formula, space group, measured, theory, result
orthorhombic Mg2Ni4Si3, "Cmce, orthorhombic", -, r²SCAN, lightness (L*) 80; a* coordinate in CIELAB color space -1; yellowness (b*) 8; chroma (C*ab) 8
orthorhombic CrGeTe3, "Cmc21, orthorhombic", "CrGeTe3 (R-3): band gap 0.6 eV (indirect, approximate)", HSE06, calculated band-gap energy 0.00 eV
orthorhombic La2NiAu, "Pmn21, orthorhombic", -, r²SCAN, "bare Drude plasma energy 3.28 eV; minimum principal-axis bare plasma energy ħω_p,min 2.83 eV; lowest bulk plasmon energy 11.35 eV; −ε′/ε″ (633 nm) 0.34; solar energy absorption of an opaque layer 39 %; luminous transmittance T_lum for a 10 nm thin film 27 %"
orthorhombic KSrZnF6, "Imma, orthorhombic", -, r²SCAN, hole effective mass along the a axis 1.4 m₀; mh* along c 9.5 m₀; b-axis hole effective mass 10 m₀
Ni3Rh2Te8, C2/m, -, r²SCAN, avg. Bader charge (Ni) 0.12 e; avg. Bader charge (Rh) -0.19 e; avg. Bader charge (Te) 0.00 e
tetragonal Sr5Ca4Mg, "P4/mmm, tetragonal", -, r²SCAN, average Bader volume of Sr 32.8 Å^3; average Bader volume of Ca 63.3 Å^3; average Bader volume of Mg 55.7 Å^3
NiZn3, I4/mmm, -, r²SCAN, lightness (L*) 77; a* coordinate in CIELAB color space 1; yellowness (b*) -3; chroma (C*ab) 3
tetragonal Sr2Pt3Al4Si, "P-4m2, tetragonal", -, r²SCAN, ρλ along the worst axis 52.0 ×10⁻¹⁶ Ω m²